Calculated properties

| Formula | System | Method | Remark | net Ru loading per cycle at T = 100 °C [atoms/nm²] | net Ru loading per cycle at T = 200 °C [atoms/nm²] | net Ru loading per cycle at T = 300 °C [atoms/nm²] | net Ru loading per cycle at T = 400 °C [atoms/nm²] |
|---|---|---|---|---|---|---|---|
| thermal ALD, Ru(hfac)2(CO)<sub>2</sub> → SiH(CH<sub>3</sub>)<sub>3</sub>, Ru on Ru(0001) | doses: 10 Pa for 2 s then 100 Pa for 10 s, with 5 s purges, hfac: hexafluoroacetylacetonate | a mean-field microkinetic model on r2SCAN+rVV10//rev-vdW-DF2 (worse than guessing on published processes) | this model missed its lab check; the model has no sink for the precursor's carbon, so any that stays limits growth; no growth of Ru, with solid C favoured; that may be false, as this functional puts deposition too far uphill | 0.00 | 0.00 | 0.00 | 0.00 |